compound  symmetry  method  result
Ag4 Cl12 Cs1 Mn3  R32  r²SCAN+U+rVV10  shortest Mn–Cl bond length 2.43 Å; shortest Ag–Cl bond length 2.46 Å; shortest Cs–Cl bond length 3.49 Å
Ce1 H3 Ir1  Cmcm  r²SCAN  shortest Ir–H bond length 1.67 Å; shortest Ce–H bond length 2.43 Å
Gd1 Li1 O1 Se1  P4/nmm  r²SCAN  shortest Gd–O bond length 2.27 Å; shortest Li–Se bond length 2.53 Å
Lu2 Ni1 O6 Ti1  R3̄  r²SCAN+U  shortest Ti–O bond length 1.95 Å; shortest Ni–O bond length 2.07 Å; shortest Lu–O bond length 2.16 Å
Pt3 Rh2 Ru1  P2₁/m  r²SCAN  shortest Rh–Pt bond length 2.67 Å; shortest Rh–Rh bond length 2.67 Å; shortest Ru–Rh bond length 2.67 Å; shortest Ru–Pt bond length 2.70 Å
Ta3W  Cm  r²SCAN  shortest Ta–W bond length 2.79 Å; shortest W–W bond length 2.79 Å
Fe1 Ni1 Pt6  P4/mmm  r²SCAN  shortest Fe–Pt bond length 2.73 Å; shortest Pt–Pt bond length 2.73 Å; shortest Ni–Pt bond length 2.74 Å
Fe1 I1 K1 O6  P312  r²SCAN  shortest I–O bond length 1.89 Å; shortest Fe–O bond length 1.91 Å; shortest K–O bond length 2.74 Å
Al1 Ir2 Zr2  Immm  r²SCAN  shortest Ir–Al bond length 2.52 Å; shortest Zr–Ir bond length 2.77 Å
Sc1 Zr2  P6/mmm  r²SCAN  shortest Zr–Zr bond length 2.89 Å; shortest Sc–Sc bond length 3.17 Å
Ir2 Mn1 Zr1  P4/mmm  r²SCAN  shortest Mn–Ir bond length 2.76 Å; shortest Zr–Ir bond length 2.76 Å
Tl2SnCl4F2  C2/m  r²SCAN+rVV10  shortest Sn–F bond length 1.98 Å; shortest Sn–Cl bond length 2.43 Å; shortest Tl–F bond length 2.93 Å